Simulation summary

When Al6Re (Cmcm) (r2SCAN structure, axes b < a < c) is calculated with r²SCAN with spin–orbit coupling + Boltzmann transport with a constant relaxation time (remark: the same calculation in r2SCAN missed its lab check on Hall coefficients for a constant mean free path; the mean Hall coefficient's sign depends on the scattering that is assumed; so anisotropic that a polycrystal's value can lie far from the mean), the ordinary RH at 295 K (H ∥ a, low-field limit, negative if electron-like) is 0.499 ×10⁻¹⁰ m³/C, the ordinary Hall coefficient R0 at 295 K in a weak field parallel to b (negative for electron-like carriers) is 0.838 ×10⁻¹⁰ m³/C, the low-field ordinary Hall coeff. (295 K, B ∥ c, n-type negative) is -0.930 ×10⁻¹⁰ m³/C and the orientationally averaged weak-field ordinary Hall coefficient at 295 K is 0.136 ×10⁻¹⁰ m³/C.
When an O atom (bonded to 1 In, 1 Ga and 1 Zn; 3.47 Å from the defect) at an O vacancy holding one H (charge -1; as H on metal; the missing O was bonded to 2 In and 2 Zn; nearest metals In at 2.0 Å, Zn at 2.0 Å, In at 2.5 Å, Zn at 2.8 Å and Ga at 3.6 Å) in a-InGaZnO4 is calculated with LAK on r²SCAN geometries (remark: such values missed their lab check; a learned potential made the glass; it may ionize in a larger cell; metals trap two of the electrons, and in HSE06 such forms are almost never as stable as charge +1), the ¹⁷O NMR quadrupolar coupling parameter C_Q is 4.75 MHz.
We ran r²SCAN+rVV10 on antipolar HfO2 (orthorhombic, Pbca, No. 61) with site occupancies of 6.25% La (cation) and 3.12% F (anion) (zero stress, one Hf30La2O62F2 special quasirandom structure (SQS)) and found that its effective coordination number of fluorine is 2.6 and its average bond length of F is 2.212 Å.
When AlMe3 adsorbed on bare cubic TaN(100), distorted (molecular adsorbate, areal density 0.65 nm⁻²) is calculated with RPA@PBEsol//r²SCAN+rVV10 (remark: not checked against measurements; the thin slab distorts; counts from the monomer, though the vapour can be largely dimers; the surface is metastable, as it has a lower form), the Ead (negative values indicate attraction to the surface) is -2.01 eV.
We ran r²SCAN on HSE06 geometries on an arsenic substitutional on oxygen (As_O) in baddeleyite-type HfO2 (charge +2, spin 1/2, on the O site with 3 Hf at a mean 2.08 Å, about C1 symmetry, nucleus: O with 3 Hf at 2.09 to 2.21 Å and 1 As at 2.25 Å, 2.25 Å from the atom with the most spin) (remark: this charge is never the stable one) and found that its ¹⁷O quadrupole coupling constant is 2.20 MHz and its spin density integrated over the atom's Voronoi cell is 0.058 electrons.
We ran LAK on r²SCAN geometries on a Ga atom (bonded to 4 O; to 5 O without the defect; 3.51 Å from the defect) at an O vacancy holding one H (charge +1; as H on metal; the missing O was bonded to 1 Ga and 3 Zn; nearest metals Zn at 1.7 Å, Zn at 1.8 Å, Zn at 2.6 Å, Ga at 3.2 Å and Ga at 3.2 Å) in amorphous ternary oxide containing gallium and zinc in a mole ratio of 1 to 1 (remark: such values missed their lab check; a learned potential made the glass; includes a lasting rearrangement of the glass) and found that its NQCC C_Q for Ga-71 is -21.7 MHz.
When one Sn atom on defect-free freestanding single-layer 1T-PtSe2 is calculated with HSE06+rVV10 on r²SCAN+rVV10 geometries (remark: the same calculation in r2SCAN+rVV10 missed its lab check; may not be converged), the binding strength at the deepest site, measured from the isolated atom (positive if bound) is 2.40 eV and the ΔETS for atom permeation, referenced to the gas-phase atom is -0.05 eV.
We ran ωB97M-V//ωB97X-D3(BJ) on the gas-phase dissociative ionization e⁻ + InClBr2 → InClBr⁺ + Br + 2 e⁻ (remark: not checked against measurements) and found that its Eth (thermochemical, 0 K) is 11.05 eV.
We ran ωB97M-V//ωB97X-D3(BJ) on VOCl2⁺ → VOCl⁺ + Cl (gas phase) (remark: not checked against measurements; unsure, as CCSD(T) disagrees) and found that its dissociation energy at 0 K is 2.69 eV.
When the fcc Rh(111) / CsCl-type IrAl(110) junction (listed from the bottom up, matched at 10:5 surface cells, strained by up to 2.7%, close-packed rows parallel) is calculated with LAK + Landauer transport (remark: the same calculation in r2SCAN missed its lab check on sharp joins of pure metals; an idealized interface), the RA is 5.61 fΩ m², the R̄ (incident from bottom Rh) is 94.1 %, the mean interface reflection probability for electrons from the upper IrAl is 53.9 % and the conductance per area from the Landauer formula is 0.1319 ×10¹⁵ S/m².
When the Al/Ir-terminated (110) face of IrAl with one sulfur atom substituted at a top-layer aluminum site (S moves off-site on relaxation) is calculated with RPBE on rescaled rev-vdW-DF2 geometries (remark: the same calculation in rev-vdW-DF2 missed its lab check on pure metals), the E_f(S_Al) referenced to H2S(g) − H2(g) and solid Al is 1.61 eV and the energy change on moving the impurity to this site from an equivalent site 4.4 Å below the surface is -3.04 eV.
We ran r²SCAN with semicore states on a Ga atom (bonded to 4 O at 1.81 to 1.87 Å) in amorphous indium gallium zinc oxide with an atomic ratio of In:Ga:Zn = 2:3:1 (melt-quench model no. 2, without defects) (remark: such values missed their lab check; a learned potential made the glass) and found that its NQCC C_Q for Ga-71 is 14.8 MHz.
We ran rev-vdW-DF2//r²SCAN+rVV10 on the reaction [C4H9S]* + Mo(MeCp)(CO)2(NO) → [C4H9S]Mo(MeCp)(CO)(NO)* + CO (Mo(MeCp)(CO)2(NO) = dicarbonyl(methylcyclopentadienyl)(nitrosyl)molybdenum) at a full inhibitor layer of butanethiol (bound by BuSH → C4H9S* + ½ H2; 5.6 per nm²), less one molecule per cell, on bare (100) face of TiN (A = 1.78 nm² per cell) (remark: not checked against measurements; an unconfirmed saddle; other bonds change too; the reference layer relaxed to a lower form) and found that its ETS relative to the separated reactants is 2.06 eV and its transition-state energy relative to the adsorbed state is 2.54 eV.
We ran LAK + Landauer transport on Al at the Σ11(113)[1-10] STGB in bcc Mo (solute in place of Mo, solute density per area 3.04 nm⁻²) (remark: the same calculation in r2SCAN missed its lab check on pure metals' clean boundaries; may not be converged) and found that its increase in resistance-area product over the clean boundary is 0.261 fΩ m², its RA is 1.17 fΩ m², its mean electron reflection probability is 57.9 % and its conductance per area from the Landauer formula is 0.4946 ×10¹⁵ S/m².
When Al at the Σ9 symmetric tilt grain boundary with [1-10] tilt axis and (221) habit plane in fcc Ir (Γ = 1/0.89 atoms/nm²) is calculated with r2SCAN (remark: this method missed its lab check), the segregation energy at the most stable site, relative to a substitutional site in bulk Ir (negative = favorable segregation) is -0.15 eV.
We ran ωB97M-V//ωB97X-D3(BJ) on the gas-phase dissociative ionization e⁻ + Se2 → Se⁺ + Se + 2 e⁻ (parent molecule: diselenium) (remark: not checked against measurements) and found that its Eth (thermochemical, 0 K) is 12.86 eV.
We ran PBEsol on silicon at a Σ5 coincidence-site-lattice symmetric tilt boundary in fcc Cu, (210) plane and [001] tilt axis (solute coverage of 1.17 nm⁻²) (remark: the same calculation in r2SCAN missed its lab check) and found that its min. E_seg, E(most stable segregation site) − E(most stable site in bulk Cu) is -0.38 eV.
We ran r²SCAN with half a core hole on an O atom (neighbours In at 2.07 Å (which has 6 O), In at 2.09 Å (6 O), In at 2.11 Å (6 O)) in amorphous In-Ga-Zn oxide (In:Ga:Zn = 2:1:1) (defect-free, quenched sample 3, 1 eV broadening, energy scale calibrated to ZnO's measured peak) (remark: such values missed their lab check; a learned potential made the glass) and found that its O K-edge XANES onset energy at σ = 0.25 Mb is 531.10 eV, its normalized first moment of the O K-edge XAS spectrum over 528–548 eV is 538.32 eV, its position of the 1st of 2 absorption peaks at the O K edge is 533.2 eV and its photon energy of O K-edge absorption peak 2 of 2 is 540.1 eV.
We ran harmonic transition-state theory on r²SCAN+rVV10//rev-vdW-DF2 on the decomposition of surface-bound WOI to surface-bound WO and iodine adatom on W(110) (remark: the same calculation in rev-vdW-DF2 missed its lab check on barriers) and found that its log10(kf/s⁻¹) at 200 °C is 9.5, its log10(kf/s⁻¹) at 300 °C is 10.0, its log10(kf/s⁻¹) at 400 °C is 10.4 and its log10 of the reverse rate constant in s⁻¹ at 300 °C, per site at unit coverages is 12.4.
We ran harmonic transition-state theory on optB88-vdW//rev-vdW-DF2 on the reaction CH2NH* → CHNH* + H* on Hf/N-terminated HfN(100) (remark: the same calculation in rev-vdW-DF2 missed its lab check on barriers; the program warned about an electronic state) and found that its log10(kf/s⁻¹) at 200 °C is 6.4, its log10(kf/s⁻¹) at 300 °C is 7.5, its log10(kf/s⁻¹) at 400 °C is 8.3, its log10 of the reverse rate constant in s⁻¹ at 300 °C, per site at unit coverages is 7.5 and its log10 of the reactive sticking coefficient at 300 °C is 0.0.
When a phosphorus substitutional on nitrogen (P_N) in GaN (defect charge q = 0, orientation-averaged) is calculated with HSE06 (partly with r²SCAN force constants) + T-matrix and Boltzmann transport (remark: the same calculation in r2SCAN missed its lab check), the lattice thermal conductivity κL (300 K, 1e17 defects/cm³) is 238 W/m·K, the lattice thermal conductivity at 300 K for a defect concentration of 1 × 10¹⁸ cm⁻³ is 237 W/m·K, the phonon contribution to the thermal conductivity at 300 K with 1 × 10¹⁹ defects per cm³ is 224 W/m·K, the κ_latt(300 K) at a defect concentration of 1×10²⁰ cm⁻³ is 164 W/m·K and the lattice thermal conductivity at 300 K for a defect concentration of 1 × 10²¹ cm⁻³ is 80.1 W/m·K.
When the CsCl-type RuAl(110) / about 10 Å of melt-quenched Ti3SiN4 / CsCl-type RuAl(110) junction (the lowest in energy of 3 small samples, listed from the bottom up, close-packed rows parallel) is calculated with r²SCAN + Landauer transport (remark: this method missed its lab check on sharp joins of pure metals; a learned potential made the glass), the RA is 8.83 fΩ m², the mean electron reflection probability is 92.3 % and the conductance per area from the Landauer formula is 0.1046 ×10¹⁵ S/m².
When β-Si3N4 (at 300 K within the relaxation time approximation) is calculated with r²SCAN + Boltzmann transport (3- and 4-phonon and isotope scattering) (remark: this method makes the pure crystal's conductivity far too high), the phonon mean free path Λ corresponding to a normalized cumulative thermal conductivity of 10% is 43 nm, the phonon mean free path Λ corresponding to a normalized cumulative thermal conductivity of 50% is 260 nm and the phonon mean free path Λ corresponding to a normalized cumulative thermal conductivity of 90% is 1800 nm.
We ran r2SCAN on the O-site N dopant in a-Ga2O3 (O site with O–Ga bonds of 1.81, 1.87 and 1.92 Å before defect formation, εF at the CBM, μ = ½E(N2) and ½E(O2)) (remark: a learned potential made the glass; not checked against measurements, and a related check on crystals missed; a single hole may be bound too weakly; one site in one model) and found that its energy required to form the defect in charge state 0 is 4.82 eV.
We ran LAK on r²SCAN geometries on an O atom (bonded to 1 In and 2 Ga; to 2 In and 2 Ga without the defect; 2.91 Å from the defect) at interstitial H (charge +1; as a hydroxyl; nearest metals Ga at 2.5 Å, Ga at 2.5 Å, In at 2.6 Å, Ga at 2.7 Å and In at 3.1 Å) in amorphous indium gallium zinc oxide with an atomic ratio of In:Ga:Zn = 2:2:1 (remark: such values missed their lab check; a learned potential made the glass) and found that its ¹⁷O NMR quadrupolar coupling parameter C_Q is 4.72 MHz.
When the CH3CHCH2* → CH3CHCH* + H* step on the Al-terminated γ-TiAl(110) slab is calculated with harmonic transition-state theory on optB88-vdW//rev-vdW-DF2 (remark: the same calculation in rev-vdW-DF2 missed its lab check on barriers), the log10(kf/s⁻¹) at 200 °C is 6.4, the log10(kf/s⁻¹) at 300 °C is 7.2, the log10(kf/s⁻¹) at 400 °C is 7.8, the log10 of the reverse rate constant in s⁻¹ at 300 °C, per site at unit coverages is 3.6 and the log10 of the reactive sticking coefficient at 300 °C is -5.0.
When P21/c-phase ZrO2 doped with yttrium (6.25% of cations), with oxygen vacancies on 1.56% of oxygen sites for charge compensation and on another 3.12% without compensation (zero stress, one Zr30Y2O61 special quasirandom structure (SQS)) is calculated with r2SCAN (remark: not checked against measurements), the relative energy with respect to the ferroelectric Pca2_1 phase is -30.6 meV per formula unit.
We ran a collision-limit estimate on r²SCAN-D4//PBE0-D3(BJ) on the gas-phase reaction TeH(SH) → TeH + SH (remark: not checked against measurements; spin-orbit coupling is treated only roughly) and found that its upper limit of log10 k∞ (k∞ in s⁻¹) at 200 °C is -6.8, its upper limit of log10 k∞ (k∞ in s⁻¹) at 300 °C is -2.8 and its upper limit of log10 k∞ (k∞ in s⁻¹) at 400 °C is 0.0.
When the reaction SiH2Cl* → SiH* + HCl(g) (elimination from an adsorbed fragment; the group's Cl leaves with one of its own H atoms) at the two atoms of one dimer (Ge-SiH2Cl and Ge-H) on otherwise H-covered Ge(001)-2×1 (2.56 nm² cell) is calculated with r²SCAN+rVV10 (remark: not checked against measurements), the E_rxn to fully separated products is 2.80 eV, the reaction energy ΔE before by-product desorption, products adsorbed is 2.50 eV and the product desorption energy is 0.29 eV.
We ran transition-state theory on rev-vdW-DF2//r²SCAN+rVV10 on the reaction O-H* + Hf(NMe2)4 → O-Hf(NMe2)3* + HNMe2 (Hf(NMe2)4 = tetrakis(dimethylamido)hafnium) at a full inhibitor layer of acetic acid (bound by AcOH + OH* → C2H3O2* + H2O; 5.4 per nm²) on amorphous Al2O3 with 7.2 OH per nm² (1.11 nm² cell, gas at 10 Pa) (remark: not checked against measurements; a surface atom is drawn up, over an unknown barrier; one patch of a glass that a learned potential made; the reference layer relaxed to a lower form; the slab has a lower form; with estimated vibrations) and found that its log10 of the net turnover frequency in s⁻¹ at 150 °C, neglecting competing reactions is -21.8, its log10 of the net turnover frequency in s⁻¹ at 250 °C, neglecting competing reactions is -18.7 and its log10 of the net turnover frequency in s⁻¹ at 350 °C, neglecting competing reactions is -16.5.
We ran B3LYP-D4/C-PCM on F⁻-induced Si–C bond scission in Si(OSiH3)3–CH3 (low-k SiCOH cluster model) in aqueous solution (3 additional explicit water molecules, 1 M etchant, associative mechanism) (remark: this method missed its lab check; B3LYP-D4 and ωB97M-V disagree, so the saddle may be misplaced) and found that its increase in Gibbs energy at 25 °C across the pair of points setting the barrier in ωB97M-V is 229.9 kJ mol⁻¹.
When Ca-substituted ZnO in the rocksalt structure (Ca cation-site fraction 50%) (zero stress, one Zn24Ca24O48 special quasirandom structure (SQS)) is calculated with r²SCAN+rVV10, the effective coordination number of zinc is 5.2, the average bond length of Zn is 2.144 Å, the effective coordination number of calcium is 5.9, the average bond length of Ca is 2.322 Å, the effective coordination number of oxygen is 5.3 and the average bond length of O is 2.220 Å.